First-principles data

r2SCAN meta-GGA gives missing O atom near the interface of amorphous La2O3 with amorphous HfO2 (a-La2O3 side, 5.8 Å from interface 2, site with 4 La nearest neighbors) (remark: one site in one model; includes a wider rearrangement of the stack; not converged with the cell's size; a lower structure may be missing; the same calculation in HSE06 missed its lab check) a trap energy ET − EV for the +2/+1 transition, with respect to the a-La2O3 valence band of 2.60 eV.

TASK gives missing O atom near the interface of amorphous La2O3 with amorphous SiO2 (a-La2O3 side, 6.1 Å from interface 1, site with 4 La nearest neighbors) (remark: one site in one model; a metastable level in HSE06; includes a wider rearrangement of the stack; not converged with the cell's size; the same calculation in HSE06 missed its lab check) a trap energy ET − EV for the +1/-1 transition, with respect to the a-La2O3 valence band of 3.76 eV.